Calculated properties

At the r2SCAN+U level, BaMn<sub>2</sub>O<sub>8</sub>P<sub>2</sub> (I4<sub>1</sub>/acd, #142) shows an electron mass (in the ab plane) of 0.77 m_e and an electron mass (along c) of 0.70 m_e.
At the r2SCAN+rVV10 level, Cl<sub>6</sub>Mg<sub>2</sub>Pb (P-31m, #162) shows an electron mass (in the ab plane) of 1.6 m_e and an electron mass (along c) of 0.73 m_e.
At the r2SCAN+rVV10 level, CdS<sub>4</sub>SnTl<sub>2</sub> (I-42m, #121) shows an electron mass (in the ab plane) of 0.60 m_e and an electron mass (along c) of 0.33 m_e.
According to r2SCAN+U, Ni<sub>7</sub>O<sub>21</sub>Sr<sub>9</sub> (P1, #1) has an electron mass (at 17° from [01−1]) of 7.0 m_e, an electron mass (at 22° from the normal to the ac plane) of 14 m_e and an electron mass (at 18° from a) of 20 m_e.
According to r2SCAN+rVV10, P<sub>3</sub>Sr<sub>2</sub> (P2<sub>1</sub>/c, #14) has an electron mass (at 4° from [10−1]) of 0.73 m_e, an electron mass (at 28° from the normal to the bc plane) of 0.88 m_e and an electron mass (along b) of 1.4 m_e.
At the r2SCAN+U level, Mg<sub>2</sub>MnO<sub>4</sub>Zn (I-42m, #121) shows an electron mass (in the ab plane) of 0.33 m_e and an electron mass (along c) of 0.34 m_e.
According to DFT (r2SCAN), CsTl(SO4)2 (P-3) has an electron mass (in the ab plane) of 1.6 m_e and an electron mass (along c) of 3.5 m_e.
At the r2SCAN+rVV10 level, Bi<sub>2</sub>K<sub>2</sub>Rb<sub>2</sub>Zn (R-3m, #166) shows an electron mass (in the ab plane) of 0.24 m_e and an electron mass (along c) of 0.19 m_e.
At the DFT (r2SCAN) level, AsAuOS (P2<sub>1</sub>, #4) shows an electron mass (at 14° from [10−1]) of 0.66 m_e, an electron mass (at 20° from [101]) of 1.1 m_e and an electron mass (along b) of 1.5 m_e.
At the DFT (r2SCAN) level, RbV2O4(IO3)3 (Ima2) shows an electron mass (along a) of 3.1 m_e, an electron mass (along b) of 6.0 m_e and an electron mass (along c) of 9.8 m_e.
At the r2SCAN+U level, B<sub>2</sub>CrO<sub>6</sub>Zn (R-3, #148) shows an electron mass (in the ab plane) of 1.2 m_e and an electron mass (along c) of 4.5 m_e.
According to r2SCAN+rVV10, DyI<sub>6</sub>Tb (C2, #5) has an electron mass (along b) of 0.58 m_e, an electron mass (at 10° from [101]) of 0.72 m_e and an electron mass (at 10° from [10−1]) of 1.5 m_e.
According to DFT (r2SCAN), Ag<sub>2</sub>Se (Cmcm, #63) has an electron mass (along b) of 0.19 m_e, an electron mass (along a) of 0.30 m_e and an electron mass (along c) of 0.53 m_e. When Ag2Se (P212121) is measured, the electron mass is 0.1 m_e (in equilibrium with selenium).
At the DFT (r2SCAN) level, Cu<sub>2</sub>HfSeTe<sub>2</sub> (C2/m, #12) shows an electron mass (along b) of 0.22 m_e, an electron mass (at 27° from the normal to the ab plane) of 0.84 m_e and an electron mass (at 9° from [10−1]) of 2.1 m_e.
At the DFT (r2SCAN) level, SrPdRhO6 (P312) shows an electron mass (in the ab plane) of 10 m_e.
According to r2SCAN+rVV10, GeMg<sub>3</sub>P<sub>4</sub>Rb<sub>2</sub> (C222, #21) has an electron mass (along a) of 0.33 m_e, an electron mass (along c) of 0.34 m_e and an electron mass (along b) of 9.7 m_e.